Calculated properties

Formula  Space group  System  Theory  Remark  Result
NiSi2  Fm-3m  added Si atom, having taken the site of one Ni, which it pushed off  LAK + defect scattering theory  not checked against measurements; the real crystal may never be dilute in its defects; less reliable, as a host atom has left its site; another form may be the real one  residual resistivity in the dilute limit 27.7 μΩ cm per at.%
ferroelectric orthorhombic HfO2 (space group Pca21) with 3.12% of the anion sites occupied by Se  -  stress-free, Hf32O62Se2 cell, single domain, axis 1 the long one and 3 along the polarization as counted from fluorite  DFT-HSE06  not checked against measurements  piezoelectric constant d33 -2.1 pm/V; piezoelectric constant d31 -2.6 pm/V; piezoelectric constant d32 -3.1 pm/V; piezoelectric constant d15 -3.4 pm/V; piezoelectric constant d24 8.2 pm/V; piezoelectric constant d33,f of a clamped film (along c) -3.87 pm/V
GaAs (gallium(III) arsenide)  -  Ga–vacancy complex (Ga_As–V_As), charge 0, spin 1/2, about C1 symmetry, nucleus: Ga with 3 As at 2.47 to 2.50 Å and 1 Ga at 2.58 Å, 2.58 Å from the atom with the most spin  PBEsol on HSE06 geometries  -  net spin on the atom (in its Voronoi cell) 0.101 electrons
the reaction Mo((CH3)3CN)2Cl2* → Mo((CH3)3CN)Cl2* + (CH3)3CN* on Mo(110) precovered with 6.8 Cl per nm²  -  1.75 nm² cell  harmonic transition-state theory on r2SCAN+rVV10//rev-vdW-DF2  the same calculation in rev-vdW-DF2 missed its lab check on clean surfaces' barriers; may be too fast, as any rise to the separated fragments isn't counted  log10 of the reaction probability per collision from the gas (300 °C, if the layer doesn't block it) 0.0
m-ZrO2(-111) fluorinated to 18.0 F per nm²  -  reaction Zr* + 4 F* + 3 Hhfac(g) → Zr vacancy + ZrF(hfac)3(g) + 3 HF(g) at a top Zr atom (originally bonded to 6 F; already out on the surface, 6.4 Å from its lattice site), in a rebuilt form of the surface, 1.33 nm² cell  RPBE//r2SCAN+rVV10  r2SCAN+rVV10 missed its lab check on which materials etch; the surface has many rebuilt forms, and lower ones may exist; the surface is metastable, as it has a lower form  overall reaction energy per atom removed 1.79 eV
amorphous In-Ga-Zn oxide (In:Ga:Zn = 2:1:1)  -  O atom (bonded to 1 In, 2 Ga and 1 Zn; 2.73 Å from the defect) at interstitial H (charge -1; as H on metal; nearest metals Ga at 1.6 Å, In at 2.6 Å, Ga at 2.7 Å, Zn at 2.7 Å and Ga at 2.8 Å)  HSE06 on r2SCAN geometries  such values missed their lab check; a learned potential made the glass; usually not the lowest form at this charge  quadrupole coupling C_Q of ¹⁷O -1.72 MHz
zinc blende Zn0.67Mg0.33O with Ga on 4.17% of the cation sites and compensating vacancies on 2.08% of the cation sites  -  stress-free, one quasi-random Zn29Mg16Ga2O48 cell  DFT-PBEsol  not checked against measurements  energy relative to the wurtzite phase 31.0 meV per formula unit
bixbyite indium sesquioxide  -  In-site Hg, charge 0, spin 1/2, on the In site with 6 O at a mean 2.19 Å, about C2 symmetry, nucleus: In with 6 O at 2.11 to 2.22 Å, 4.17 Å from the atom with the most spin, mean of 2 alike  DFT-HSE06  the isotropic part lacks core polarization  principal ¹¹⁵In hyperfine value (smallest in size) -23.1 MHz; principal ¹¹⁵In hyperfine value (middle in size) -23.7 MHz; principal ¹¹⁵In hyperfine value (largest in size) -24.9 MHz
the reaction Ru(CH2CHCHCH2)(CO)3(g) + 0.6136 chd(g) → Ru(s) + 21/22 C6H6(g) + 19/22 CH2CHCHCH2(g) + 3/2 CO2(g)  -  chd: 1,3-cyclohexadiene  r2SCAN+rVV10//rev-vdW-DF2  this method missed its lab check, putting depositions too far uphill  electronic reaction energy -1.03 eV; reaction free energy with each gas at 1 bar (200 °C) -2.01 eV; reaction free energy with each gas at 1 bar (300 °C) -2.20 eV; reaction free energy with each gas at 1 bar (400 °C) -2.40 eV
polar o-phase (Pca21) HfO2 (100) film with 6 layers of metal ions and vacuum on both sides  -  polar axis c, with 1 × (O replaced by 2 Cl) on each face per 25 Å² cell  one-shot HSE06 on r2SCAN+rVV10 orbitals and geometries  not checked against measurements; the bare film is only metastable  energy change from the bare film (per O replaced by 2 Cl, taking up HCl and giving off H2O, negative if favorable) -0.656 eV; change in ionisation energy from the bare film (from the bulk band edge, mean of both faces) 0.59 eV
an O vacancy with added 2 H near the interface of SiO2 on Si(001) (model 3)  -  0.3 Å into the Si from interface 1  TASK  one site in one model; one charge is only metastable; the same calculation in HSE06 missed its lab check  transition level above valence band of Si (+2/+1) -0.01 eV; transition level above valence band of Si (+2/0) -0.94 eV; transition level above valence band of Si (+1/0) -1.88 eV
amorphous In-Ga mixed oxide with a molar In-to-Ga ratio of 1:2  -  O atom (bonded to 1 In and 2 Ga; 3.94 Å from the defect) at an O vacancy holding two H (charge 0; as two H on metals; the missing O was bonded to 1 In and 2 Ga; nearest metals Ga at 2.0 Å, Ga at 2.2 Å, In at 2.3 Å, Ga at 2.8 Å and Ga at 3.5 Å)  DFT-r2SCAN  such values missed their lab check; a learned potential made the glass  quadrupole coupling C_Q of ¹⁷O 4.34 MHz; field-gradient asymmetry η 0.48
Ge(111) with a single hydrogen atom chemisorbed on each first-layer germanium atom  -  etch step (*Ge)GeH(OH)2 → *GeH + Ge(OH)2(g) (Ge(OH)2 leaving), 1.25 nm² cell  transition-state theory on rev-vdW-DF2//r2SCAN+rVV10  r2SCAN+rVV10 missed its lab check on barriers  log10 of the rate constant of crossing the barrier in s⁻¹ (25 °C) -14.1; log10 of the rate constant of crossing the barrier in s⁻¹ (250 °C) -2.2; log10 of the rate constant of crossing the barrier in s⁻¹ (600 °C) 4.1
H-terminated InN(0001)-(2×2) with N adatoms  -  reaction AlCH3(g) → AlCH3* (adsorption of a growth species), 1.30 nm² cell  r2SCAN+rVV10  not checked against measurements; a bond of the slab itself opens  adsorption energy (negative if bound) -3.55 eV
interstitial O near the HfO2/GaN(0001) interface  -  4.4 Å into the amorphous HfO2 from interface 2, the N face, (000-1), of GaN against HfO2, bonded to 3 Hf + 1 O at charge 0, bonded to 4 Hf at charge -2, Fermi level at the VBM of GaN, against O2 molecules  DFT-HSE06  one site in one model; includes a wider rearrangement of the stack; not converged with the cell's size; not checked against measurements  formation energy (charge 0) 0.47 eV
alpha-aluminium oxide  R-3c, No. 167  O-site C, net spin 0 μB at charge +4 and 1 μB at charge +3  HISS + one-dimensional multiphonon theory with HSE06 coupling  it has rearranged away from the named sites; the same atoms are lower as another defect; an unsure charge correction; the repulsion is overstated; such values missed their lab check badly, and real capture can be far faster  direct multiphonon capture cross-section at 300 K (hole capture at charge +3) 3.8e-22 cm²
bond scission in adsorbed SiF2CH3 yielding SiFCH3* + F* on the Si/Ti-terminated (131) plane of the C54 polymorph of TiSi2 (Miller indices for a < b < c)  -  -  harmonic transition-state theory on r2SCAN+rVV10//rev-vdW-DF2  the same calculation in rev-vdW-DF2 missed its lab check on barriers; a reactant or product has no intact minimum; further bonds break past the saddle  log10 of the forward rate constant in s⁻¹ (200 °C) 12.0; log10 of the forward rate constant in s⁻¹ (300 °C) 12.1; log10 of the forward rate constant in s⁻¹ (400 °C) 12.2
bixbyite yttrium(III) oxide  -  Y-site Sb, on the Y site with 6 O neighbours at a mean 2.28 Å, net spin 0 μB at charge +2 and 1 μB at charge +1  HISS  one charge is never the lowest (negative U); the host also self-traps holes; such values missed their lab check  vertical emission energy if radiative (hole capture at charge +1) 2.44 eV; vertical photoionization energy (hole release from charge +2) 5.80 eV
Si3N4-covered Si(001)  -  Si atom (bonded to 3 N at 1.71 to 1.80 Å and 1 Si at 2.26 Å; 2.3 Å from the defect's centre; 3.6 Å into the amorphous Si3N4 from the interface) at an N vacancy (charge -1; 3.2 Å into the amorphous Si3N4 from the interface) in a stack  r2SCAN ΔSCF on HSE06 geometries  atoms' shifts narrowly missed their lab check; one small model of the interface; the frozen core made Si's shifts 12% too large in test molecules; includes this model's interface dipole  core-level Si 2p binding-energy shift (relative to the mean line inside the Si without the defect) 1.28 eV
Ni(111) (clean surface)  -  ordered monolayer of C6H6O (R-OH → RO* + ½ H2, R = phenyl), 3.21 molecules per nm², 1 per cell  optB88-vdW on rev-vdW-DF2 geometries  not checked against measurements; noisy by about 0.05 eV  work function of the uncoated surface 5.38 eV
XeF2 adsorbed at the bare (100) facet of MgO  -  coverage 0.71 per nm², intact  rev-vdW-DF2//r2SCAN+rVV10  not checked against measurements; at best metastable, as a reacted form is lower in r2SCAN+rVV10  adsorption energy (negative if bound) -0.44 eV
bare GaN(10-10) surface  -  C atom (in C5HF6O2; bonded to 3 F and C; C-F 1.34 to 1.35 Å, C-C 1.56 Å) of reacted hexafluoroacetylacetone (enol) (split into C5HF6O2 (on Ga and N) and H (on N)), coverage 1.01 per nm²  r2SCAN on r2SCAN+rVV10 geometries  other products may be lower  Bader charge of C (ground state) 1.82 e; Bader charge of C (with the core hole, counting its charge) 0.92 e; adsorbate's gain of Bader electrons with the core hole (which overstates the charge transfer) 0.25
amorphous 1:1:2 indium-gallium-zinc oxide  -  O atom (bonded to 2 Ga and 1 Zn at 1.86 to 1.99 Å), defect-free, quenched sample 8  DFT-r2SCAN  such values missed their lab check; a learned potential made the glass  quadrupole coupling C_Q of ¹⁷O 5.17 MHz; field-gradient asymmetry η 0.81
hydroxylated α-cristobalite SiO2(101) (single silanols, 4.9 OH/nm²)  -  band of the Ge-O stretch of OH bonded to Ge (one mode per cell) at the reacting site before the step Ge-O-H* + HfCl4 → Ge-O-HfCl3* + HCl (earlier: GeCl4 binds at O-H and loses Cl as HCl, then H2O replaces the grafted group's Cl with OH, releasing HCl (three times)), 1.6 nm² cell  DFT-PBEsol  such values missed their lab check in r2SCAN+rVV10  harmonic wavenumber 708 cm-1
β-Si3N4(0001) surface terminated with 6.0 NH2 and 6.0 NH per nm²  -  band of the Si-N stretch of NH2 bonded to Si (2 modes per cell) at the reacting site before the step N-H* + SiMe2(NMe2)2 → N-SiMe2(NMe2)* + HNMe2, 1.5 nm² cell  DFT-PBEsol  -  mean length of the stretching bonds 1.732 Å
clean Cu(111) surface after addition of 6.1 F/nm²  -  recoil ejection of CuF from the surface, kick along the outward normal to the group CuF as a whole with ligands that it shared with its neighbours, which has 9 Cu-Cu and 2 F-Cu bonds to the surface and whose Cu lies 1.44 Å below the highest atom, 0.66 nm² cell at 0 K  RPBE on r2SCAN geometries  the same calculation in r2SCAN missed its lab check on differences between elements' cohesive energies  frozen-atom removal energy (to take neutral CuF far away with every atom frozen) 3.31 eV
m-zirconium oxide  -  Ge–Sc complex (Ge_Zr–Sc_Zr), charge 0, spin 1/2, about C1 symmetry, nucleus: Zr with 7 O at 2.04 to 2.33 Å, 2.17 Å from the atom with the most spin  DFT-HSE06  a lower, rearranged state exists; the isotropic part lacks core polarization  axial ⁹¹Zr hyperfine coupling b (A∥ = a + 2b) -0.74 MHz
shorted capacitor of polar (Pca21) Hf0.5Zr0.5O2 (001) on Ti-ended TiN(111) and under Nb-ended NbN(111)  -  8 cation planes thick, ordered alloy, rock-salt TiN and rock-salt NbN strained to fit the film, abrupt single-domain model, polarization counted from cubic fluorite, polarized away from the top interface, planes counted from the interface that the polarization points away from  r2SCAN+rVV10  not checked against measurements; an electrode reconstructed; the film became distorted at an interface  out-of-plane polar cation-anion offset in cation plane 2 0.24 Å; out-of-plane polar cation-anion offset in cation plane 3 0.26 Å; out-of-plane polar cation-anion offset in cation plane 4 0.26 Å; out-of-plane polar cation-anion offset in cation plane 5 0.26 Å; out-of-plane polar cation-anion offset in cation plane 6 0.26 Å; out-of-plane polar cation-anion offset in cation plane 7 0.18 Å
amorphous 2:1:3 indium-gallium-zinc oxide  -  O atom (bonded to 2 In and 2 Zn at 1.93 to 2.19 Å), defect-free, quenched sample 7  DFT-r2SCAN  such values missed their lab check; a learned potential made the glass; the sign means little, as η is near 1  quadrupole coupling C_Q of ¹⁷O 2.32 MHz; field-gradient asymmetry η 0.91
NH2/H-terminated Si(100)-(2×1) (one of each per dimer, all NH2 on the same side of the dimer row)  -  C atom (bonded to 2 H, C and Ga; one of 3 alike) of intact adsorbed GaEt3, coverage 0.85 per nm²  HSE06 ΔSCF on r2SCAN+rVV10 geometries  its lab check passed, but had no case like this  core-level C 1s binding energy (from the vacuum level of the adsorbate-free surface, calibrated to one measured line) 287.46 eV
amorphous 5:1:3 indium-gallium-zinc oxide  -  O atom (neighbours Zn at 1.97 Å (which has 5 O), In at 2.12 Å (5 O), In at 2.14 Å (5 O), Zn at 2.27 Å (5 O)), defect-free, quenched sample 6, 1 eV broadening, energy scale calibrated to ZnO's measured peak  LAK with a full core hole on r2SCAN geometries  such values missed their lab check; a learned potential made the glass  onset of the O K-edge absorption (where the cross-section reaches 0.25 Mb) 531.20 eV; centroid of the O K-edge absorption (over 528 to 548 eV) 538.38 eV; peak energy of the O K-edge absorption (1st of 3 peaks) 532.8 eV; peak energy of the O K-edge absorption (2nd of 3 peaks) 536.0 eV; peak energy of the O K-edge absorption (3rd of 3 peaks) 539.4 eV
hydroxyl-covered hexagonal La2O3(0001) bearing 10.0 OH groups per square nanometer  -  surface O atom (bonded to H and 2 La, and to C of the adsorbate; donating an H bond to O; 0.1 Å above the adsorbate-free surface's top heavy atom) beside intact adsorbed HCOOH, coverage 0.83 per nm²  r2SCAN on r2SCAN+rVV10 geometries  one of several forms of this termination; the surface is metastable, as it has a lower form; at best metastable, as a reacted form is lower; a bond of the surface opens; a little less sure, as it converged slowly  Bader charge of O (with the core hole, counting its charge) -0.77 e